Computed values

Mo(CO)2* → Mo(CO)* + CO* on Mo(321) precovered with 10.8 N atoms/nm², cell cross-section 1.11 nm^2
functional: r2SCAN+rVV10//rev-vdW-DF2
remark: this method puts whole depositions too far uphill; the surface itself rearranges; the layer rearranges into a higher form than its reference, and a lower one may exist; the layer rearranges into a lower form than its reference; the layer has a lower arrangement that the search missed; the search may have missed a lower arrangement of the layer
surface reaction energy ΔE, each adsorbate in its own cell: -0.39 eV

vacuum-separated ZrO2 (-111) slab containing 5 cation layers and constructed from the monoclinic structure (space group P21/c), nothing adsorbed on either face
functional: r2SCAN+rVV10
remark: not checked against measurements
E_surf (mean of both faces): 1.36 J m-2
ΔE vs. bulk monoclinic (P21/c): 377.4 meV per cation
absolute electrostatic potential energy difference between the vacuum regions on either side of the slab: 0.00 eV

bare Si(100), with buckled dimers (p(2×2)), surface Si atom (bonded to 3 Si, and to Hf of the adsorbate; 0.1 Å below the adsorbate-free surface's top heavy atom; one of 2 alike) beside intact adsorbed HfCl4, coverage 0.85 per nm²
functional: HSE06 ΔSCF on r2SCAN+rVV10 geometries
remark: its lab check passed, but had no case like this; at best metastable, as a reacted form is lower
silicon 2p3/2 ionisation energy referred to the adsorbate-free surface's vacuum level after calibration against a single measured line: 103.91 eV
ΔEB(Si 2p3/2) relative to the substrate line: -0.38 eV

gas-phase dissociative electron attachment e⁻ + Si(OH)(OtBu) → Si(OH) + OtBu⁻
functional: r2SCAN-D4//ωB97X-D3(BJ)
remark: not checked against measurements
0 K thermochemical threshold energy: 2.91 eV

gas-phase dissociation CoCl(tmeda)⁺ → CoCl + tmeda⁺, tmeda: tetramethylethylenediamine
functional: ωB97M-V//ωB97X-D3(BJ)
remark: not checked against measurements; the double hybrid and the other functionals disagree
ΔE of dissociation at 0 K: 3.83 eV

InGaZnO4 with an amorphous structure, O atom (bonded to 1 Ga and 3 Zn; 3.80 Å from the defect) at interstitial H (charge -1; as a hydroxyl; nearest metals Zn at 2.2 Å, Zn at 2.4 Å, In at 2.8 Å, Ga at 2.9 Å and Zn at 3.1 Å)
functional: HSE06 on r2SCAN geometries
remark: such values missed their lab check; a learned potential made the glass; metals trap two of the electrons, and in HSE06 such forms are almost never as stable as charge +1; includes a lasting rearrangement of the glass
¹⁷O quadrupole coupling constant (C_Q): -2.89 MHz

3C-SiC, niobium at the carbon position, charge state +3, off-site Nb (interstitial–vacancy-like), free-carrier scattering neglected, defect concentration 1×10²⁰ cm⁻³
functional: PBEsol (partly with r2SCAN force constants) + T-matrix and Boltzmann transport
remark: the same calculation in r2SCAN missed its lab check on dopants that give free carriers; the defect's scattering is probably a little low
mode-averaged phonon-defect scattering rate at ν = 2 THz: 1.6 ns⁻¹
mode-averaged phonon-defect scattering rate at ν = 3 THz: 14 ns⁻¹
mode-averaged phonon-defect scattering rate at ν = 4 THz: 160 ns⁻¹
mode-averaged phonon-defect scattering rate at ν = 6 THz: 330 ns⁻¹
mode-averaged phonon-defect scattering rate at ν = 8 THz: 210 ns⁻¹
mode-averaged phonon-defect scattering rate at ν = 12 THz: 230 ns⁻¹

amorphous TiO2 with 4.1 OH per nm², MoO2Cl2 adsorbed on a full inhibitor layer of trimethoxy(propyl)silane (bound by Si(nPr)(OMe)3 + H* → SiC5H13O2* + CH4O; 2.0 per nm²), 1.46 nm² cell, gas at 10 Pa
functional: transition-state theory on r2SCAN+rVV10
remark: not checked against measurements; one patch of a glass that a learned potential made; with estimated vibrations
log10 of the fractional coverage of physisorbed or chemisorbed intact molecules in equilibrium with the gas at 400 °C, not counting reactions: -3.8

adsorbed WOF2 on Si-terminated tetragonal WSi2(112)
functional: r2SCAN+rVV10//rev-vdW-DF2
remark: the same calculation in rev-vdW-DF2 missed its lab check; some starts fell apart, so it may be short-lived
adsorption energy ΔE_ads (exothermic negative): -3.89 eV
E_f (vs. W(s), HF(g), H2O(g), H2(g)): -2.25 eV

HfO2 (polar orthorhombic Pca2₁) doped with In on 12.5% of the cation sublattice and charge-balanced by vacancies on 3.12% of O sites, zero external stress, random alloy modelled by one Hf28In4O62 SQS
functional: r2SCAN meta-GGA
remark: not checked against measurements
VRH bulk modulus: 203 GPa
G_VRH: 99 GPa

isolated neutral Ca–Cs atom pair, lowest electronic state found, positive when Cs carries the partial positive charge
functional: scalar-relativistic r2SCAN
dipole moment at R = 3.25 Å: 6.51 D
dipole moment at R = 3.5 Å: 6.87 D
dipole moment at R = 3.75 Å: 3.18 D
dipole moment at R = 4 Å: 3.63 D

Ir(111), with a quarter layer of O in fcc hollows (2×2), C atom (bonded to O and 2 C) of intact adsorbed hexafluoroacetylacetone (enol), coverage 0.98 per nm²
functional: RPBE ΔSCF on r2SCAN+rVV10 geometries
remark: its lab check passed, but had no case like this; a bond of the surface opens
C 1s XPS peak position on a Fermi-referenced binding-energy scale calibrated with one measured line: 285.31 eV